1. amorphous indium gallium zinc oxide with an atomic ratio of In:Ga:Zn = 2:1:1, Ga atom (bonded to 4 O; 3.54 Å from the defect) at an O vacancy with one H 3.4 Å away (charge -1; as H on metal; the missing O was bonded to 3 In and 1 Zn; the metals nearest to the vacant site are Ga at 1.6 Å, In at 1.7 Å, In at 2.4 Å, Zn at 3.0 Å and In at 3.6 Å): HSE06 on r2SCAN geometries (remark: such values missed their lab check; a learned potential made the glass; metals trap two of the electrons, and in HSE06 such forms are almost never as stable as charge +1) quadrupole interaction constant C_Q of the ⁷¹Ga nucleus -11.8 MHz
2. amorphous oxide of In and Ga in the atomic ratio 1:2, Ga atom (bonded to 4 O; 3.97 Å from the defect) at an O vacancy holding one H (charge +1; as H on metal; the missing O was bonded to 1 In and 2 Ga; nearest metals Ga at 1.9 Å, In at 2.2 Å, Ga at 2.3 Å, Ga at 3.1 Å and Ga at 3.7 Å): LAK on r2SCAN geometries (remark: such values missed their lab check; a learned potential made the glass) quadrupole interaction constant C_Q of the ⁷¹Ga nucleus 6.4 MHz
3. amorphous oxide of Ga and Zn in the atomic ratio 5:1, Ga atom (bonded to 4 O at 1.82 to 1.92 Å), quenched structure 4, no defects: HSE06 on r2SCAN geometries (remark: such values missed their lab check; a learned potential made the glass) quadrupole interaction constant C_Q of the ⁷¹Ga nucleus 18.2 MHz
4. amorphous-phase Ga2O3, Ga atom (bonded to 4 O; 2.54 Å from the defect) at interstitial H (charge -1; as a hydroxyl; nearest metals Ga at 2.4 Å, Ga at 2.4 Å, Ga at 2.5 Å, Ga at 3.0 Å and Ga at 3.2 Å): HSE06 on r2SCAN geometries (remark: such values missed their lab check; a learned potential made the glass; metals trap two of the electrons) quadrupole interaction constant C_Q of the ⁷¹Ga nucleus 18.2 MHz
5. amorphous oxide of In and Ga in the atomic ratio 1:5, Ga atom (bonded to 4 O; to 5 O without the defect; 2.24 Å from the defect) at an O vacancy (charge +2; the missing O was bonded to 3 Ga; nearest metals Ga at 2.2 Å, Ga at 2.3 Å, Ga at 2.3 Å, Ga at 3.4 Å and In at 3.4 Å): r²SCAN (remark: such values missed their lab check; a learned potential made the glass) quadrupole interaction constant C_Q of the ⁷¹Ga nucleus 17.1 MHz, quadrupolar asymmetry 0.71
6. amorphous Ga-Zn oxide (Ga:Zn = 2:1), Ga atom (bonded to 4 O at 1.83 to 1.86 Å), defect-free, quenched sample 6: HSE06 on r2SCAN geometries (remark: such values missed their lab check; a learned potential made the glass) quadrupole interaction constant C_Q of the ⁷¹Ga nucleus 18.8 MHz
7. amorphous indium gallium zinc oxide with an atomic ratio of In:Ga:Zn = 1:1:4, Ga atom (bonded to 4 O; 3.60 Å from the defect) at an O vacancy (charge 0; the missing O was bonded to 2 In and 2 Zn; nearest metals In at 1.5 Å, Zn at 1.8 Å, Zn at 2.2 Å, Ga at 3.0 Å and In at 3.1 Å): LAK on r2SCAN geometries (remark: such values missed their lab check; a learned potential made the glass) quadrupole interaction constant C_Q of the ⁷¹Ga nucleus -26.0 MHz
8. amorphous indium gallium zinc oxide with an atomic ratio of In:Ga:Zn = 1:4:1, Ga atom (bonded to 4 O at 1.81 to 1.91 Å), quenched structure 4, no defects: HSE06 on r2SCAN geometries (remark: such values missed their lab check; a learned potential made the glass) quadrupole interaction constant C_Q of the ⁷¹Ga nucleus -25.6 MHz
9. amorphous oxide of In and Ga in the atomic ratio 3:1, Ga atom (bonded to 4 O; 2.90 Å from the defect) at interstitial H (charge -1; as H on metal; nearest metals Ga at 1.6 Å, Ga at 2.9 Å, In at 2.9 Å, In at 3.0 Å and Ga at 3.2 Å): LAK on r2SCAN geometries (remark: such values missed their lab check; a learned potential made the glass; usually not the lowest form at this charge) quadrupole interaction constant C_Q of the ⁷¹Ga nucleus 15.6 MHz
10. amorphous indium gallium zinc oxide with an atomic ratio of In:Ga:Zn = 1:2:1, Ga atom (bonded to 4 O at 1.81 to 1.87 Å) (the lower in coupling of 2 such), quenched structure 6, no defects: r²SCAN (remark: such values missed their lab check; a learned potential made the glass) quadrupole interaction constant C_Q of the ⁷¹Ga nucleus 10.7 MHz, quadrupolar asymmetry 0.47
11. amorphous oxide of Ga and Zn in the atomic ratio 1:1, Ga atom (bonded to 5 O; 2.95 Å from the defect) at an O vacancy with one H 4.0 Å away (charge -1; as H on metal; the missing O was bonded to 2 Ga and 2 Zn; the metals nearest to the vacant site are Ga at 1.3 Å, Zn at 1.8 Å, Zn at 2.1 Å, Zn at 3.2 Å and Zn at 3.4 Å): r²SCAN (remark: such values missed their lab check; a learned potential made the glass; metals trap two of the electrons) quadrupole interaction constant C_Q of the ⁷¹Ga nucleus 21.0 MHz, quadrupolar asymmetry 0.26
12. amorphous indium gallium zinc oxide with an atomic ratio of In:Ga:Zn = 1:3:2, Ga atom (bonded to 4 O; 2.36 Å from the defect) at an O vacancy (charge +2; the missing O was bonded to 3 Ga; nearest metals Ga at 1.9 Å, Ga at 2.1 Å, Ga at 2.4 Å, Ga at 3.3 Å and Ga at 3.3 Å): LAK on r2SCAN geometries (remark: such values missed their lab check; a learned potential made the glass; includes a lasting rearrangement of the glass) quadrupole interaction constant C_Q of the ⁷¹Ga nucleus 18.2 MHz